First-principles data

a-InGaZnO<sub>4</sub> (6.9 OH/nm²), surface O atom (bonded to Zn and Ga, and to Ta of the adsorbate; 0.5 Å below the adsorbate-free surface's top heavy atom) beside the adsorbed product of the step O-H* + O-Ta(NMe2)4* → (O)2Ta(NMe2)3* + HNMe2 (earlier: Ta(NMe2)5 binds at O-H and loses NMe2 as HNMe2), adsorption density 0.86 nm⁻²; r2SCAN ΔSCF on r2SCAN+rVV10 geometries (remark: its lab check passed, but had no case like this; one small patch, and a learned potential made the glass; the surface is metastable, as it has a lower form; the product may have lower forms); binding energy E<sub>b</sub> of the oxygen 1s level with respect to the vacuum level of the surface without adsorbates (calibrated to one measured line): 535.66 eV; O 1s binding energy shift relative to the substrate peak: 1.12 eV; initial-state term of ΔE<sub>B</sub>(O 1s) relative to the substrate line: 0.94 eV; O 1s XPS shift due to final-state effects, measured from the substrate's own peak: 0.18 eV